First-principles data

polar o-phase (Pca21) HfO2 (010) film with 6 layers of metal ions and vacuum on both sides, polar axis c, with 1 H2O taken up on each face per 26 Å² cell by HSE06 on r²SCAN+rVV10 geometries (remark: the same calculation in r2SCAN+rVV10 missed its lab check; the bare film is only metastable) → energy change from the bare film (per H2O taken up, negative if favorable) -1.831 eV
polar o-phase (Pca21) ZrO2 (101) film with 8 layers of metal ions and vacuum on both sides, polar axis c, 1×2 cell, with 3 × (F⁻ added on the positive face and O replaced by F on the negative face) per 74 Å² cell by LDA on r²SCAN+rVV10 geometries (remark: not checked against measurements; includes the effect of the field from its faces' net charge; the bare film is only metastable) → energy change from the bare film (per pair of charges put on the faces, taking up HF and giving off H2O, negative if favorable) -3.398 eV
freestanding (101)-oriented tetragonal Hf0.5Zr0.5O2 (P42/nmc) thin film with a thickness of 5 cation layers, indexed on a 3.6 × 3.6 × 5.2 Å cell, Hf and Zr in alternate planes, with 1 × (O added as a peroxide) on each face per 45 Å² cell by r²SCAN on r²SCAN+rVV10 geometries (remark: not checked against measurements; the bare film is only metastable) → energy change from the bare film (per O added as a peroxide, taking up O2, negative if favorable) -0.046 eV